First-principles data

| Crystal | Space group | System | Functional | Remark | Result |
|---|---|---|---|---|---|
| heavily doped InGaZnO₄ (R3m) in which 1.4×10²¹ tellurium atoms per cm³ replace 11.1% of the indium atoms | - | host crystal with unmixed Ga and Zn layers at its undoped r2SCAN lattice constants, regularly spaced neutral dopants on sites with mirror symmetry only, without spin-orbit effects | HSE06 on r2SCAN geometries | not checked against measurements; another form is close in energy, and other methods may prefer it | E(lowest split CBM level, doped) − E_CBM(undoped) -2.121 eV; spectral weight of the lowest CBM-derived level 19 %; conduction band edge shift ΔE_c on doping (second-lowest split level) 0.153 eV; unfolded spectral weight of the second-lowest component of the split conduction band minimum 77 % |
| m-ZrO₂ | - | Hf_Zr–Si_Zr, charge -1, spin 1/2, about C1 symmetry, nucleus: O with 1 Si at 1.69 Å and 2 Zr at 2.15 Å, 1.69 Å from the atom with the most spin | r2SCAN on HSE06 geometries | - | ¹⁷O NQCC 2.19 MHz; atomic spin population (Voronoi partitioning) 0.045 electrons |
| MoP | P-6m2 | Oᵢ diffusion, direction of lowest diffusivity, approximately isotropic | r2SCAN + harmonic transition-state theory | not checked against measurements | log10 of the diffusion coefficient in m²/s at 100 °C -37.3; log10 of the diffusion coefficient in m²/s at 400 °C -23.2; log10 of the diffusion coefficient in m²/s at 800 °C -16.6; activation energy for diffusion from the Arrhenius slope at 400 °C 2.35 eV; log10 D_0 (D_0 in m²/s, T = 400 °C) -5.6 |
| solution-phase oxidation by ClO⁻ of the Ge–Si linkage in Ge(SiH₃)₃–SiH₃ (a cluster mimicking SiGe, with water as solvent) | - | 3 extra explicit H2O, [etchant] = 1 M, multistep oxidation pathway | r2SCAN-D4/SMD//B3LYP-D4 | this method missed its lab check; the change with temperature is unreliable; only the oxidant's O transfer was searched, and its Cl transfer may be much faster; ωB97M-V's barriers for Ge and SiGe are far above those from measured etch rates | per-bond log10 TST rate (rate in s⁻¹) for 1 M etchant at T = 80 °C 4.6 |
| Al_2 supported on non-terminated Ge(100) with a p(2×2) buckled-dimer structure | - | most stable structure located, not reacted with the substrate | GGA-PBEsol | the same calculation in r2SCAN+rVV10 missed its lab check; may include a change of the surface itself; the intact adatom is only metastable | binding energy per atom relative to isolated adatoms (positive = bound) 0.59 eV; energy cost of splitting off one atom as an isolated adatom 1.19 eV |
| Mg diffusion along the coincidence interface of Rh(111) with Ti-terminated TiN(111) | - | matched at 16:13 surface cells, rotated by 13.9°, TiN strained by -0.4% and -0.4% | r²SCAN | this method missed its lab check; an idealized interface; metastable, as the host can rebuild around the defect | Arrhenius activation energy for diffusion along [-101], including any point-defect formation term 3.21 eV; Arrhenius activation energy for diffusion along [1-21], including any point-defect formation term 3.21 eV; change in diffusion activation energy from bulk to boundary (direction of lowest activation energy) -0.39 eV; segregation-corrected activation energy difference, Q_gb + E_seg − Q_bulk (easiest direction) -0.51 eV |
| h-BN | - | Al_B center, total magnetic moment 0 μB for q = 0 and 1 μB for q = -1 | HISS | one charge is never the lowest (negative U); such values missed their lab check | structural relaxation energy of the q = 0 state from the atomic positions of the q = -1 state 2.12 eV |
| gaseous Cu(hfac)2⁻ | - | singlet, anion of: bis(hexafluoroacetylacetonato)copper | ωB97X-D3(BJ) | - | ZPVE 3.613 eV |
| Si–N bond-breaking reaction of Si(NH₂)₃-NH₂ (a cluster representing silicon nitride) with HF and H₃PO₄ in water | - | cluster + 3 explicit waters, 1 mol dm⁻³ etchant as a preassociated complex, alternative path no. 2, associative | r2SCAN-D4/SMD//B3LYP-D4 | this method missed its lab check; rough, as a constrained structure stands in for a saddle; ωB97M-V's Si-N barriers are far below those from measured etch rates | maximum Gibbs energy rise from the reactants or any minimum to a later transition state at 25 °C 48.6 kJ mol⁻¹ |
| hydroxyl-covered wurtzite-type ZnO(0001) bearing 5.6 bridge-bonded OH groups per square nanometer | - | surface O atom (bonded to H and Zn, and to Sn of the adsorbate; 0.7 Å above the adsorbate-free surface's top heavy atom) beside the adsorbed product of the step O-Sn(OMe)3* + H2O → O-Sn(OH)(OMe)2* + MeOH (earlier: Sn(OMe)4 monomer binds at O-H and loses OMe as MeOH), surface coverage 0.92 nm⁻² | r2SCAN on r2SCAN+rVV10 geometries | the slab has an unscreened polarization field; the product may have lower forms | O Bader charge (ground state) -1.27 e; Bader charge on core-ionised O, counting the hole's positive charge -0.82 e |
| reaction Al(EtCp)I* → Al(EtCp)* + I* on Al-terminated NiAl(100) | - | - | rev-vdW-DF2 | this method missed its lab check; an adsorbate's ring lies on the surface, and has nearly left its metal; close to its periodic image, so may depend on the cell's size | E_TS − E_IS, with the adsorbed reactant as initial state 0.15 eV |
| GaN (wurtzite), Zn content 8.33% and Si content 8.33% of cation sites | - | (0001) thin film, 0% epitaxial strain, one Ga₄₀Zn₄Si₄N₄₈ SQS supercell, lowest unconstrained path found for ferroelectric switching of 48 f.u. | DFT-LDA | not checked against measurements | energy barrier to polarisation reversal, ΔE_b 110.4 meV per formula unit |
| 4H-SiC | P6₃mc | C_Si–F_C, hexagonal Si site plus cubic (k) C site, M(q = +2) = 1 μ_B, M(q = +1) = 0 μ_B | r²SCAN | may be a broken-symmetry spin state; other motions may carry the capture; one vibration describes it poorly; such barriers missed their lab check, and real ones can be far lower | nonradiative electron capture barrier in the Marcus approximation, charge state +2 before capture 0.47 eV |
| 4H-SiC(11-20)/SiO₂ interface structure | - | Si atom (bonded to 3 C at 1.89 to 1.95 Å and 1 Si at 2.46 Å; 1.8 Å from the defect's centre; 6.7 Å into the 4H-SiC from the interface) at a C vacancy (charge -2; 6.9 Å into the 4H-SiC from the interface) in a stack | r2SCAN ΔSCF on HSE06 geometries | atoms' shifts narrowly missed their lab check; one small model of the interface; the frozen core made Si's shifts 12% too large in test molecules | Si 2p core-level shift relative to the same atom in the defect-free structure -1.74 eV |
| As₂Se₃ | C2/m | Nb_As center, 4i site, CN = 6 (Se), mean d = 2.68 Å | HSE | a charge may not be stable; this method missed its lab check on levels | ZPL energy for hole capture by the +1 charge state 0.61 eV; reorganization energy for hole capture by the q = +1 defect 0.28 eV; ⟨ħω⟩ (h⁺ capture, initial q = +1) 17 meV; lower-bound estimate of the Huang–Rhys parameter S for hole trapping in charge state +1 16.9; crossing-point barrier for nonradiative multiphonon hole capture by the center in charge state +1 0.10 eV; E_em (radiative h⁺ capture, initial charge +1) 0.33 eV |
| HCOOH adsorbed on the Ru(10-15) surface with 1.8 preadsorbed Cp ligands per nm² | - | in-plane cell area 1.69 nm² | r2SCAN+rVV10//rev-vdW-DF2 | the same calculation in rev-vdW-DF2 missed its lab check on clean surfaces; an adsorbed state may be short-lived; the clean surface's cell may differ in width | shift in adsorption energy vs. the clean surface (positive if weaker) 0.17 eV |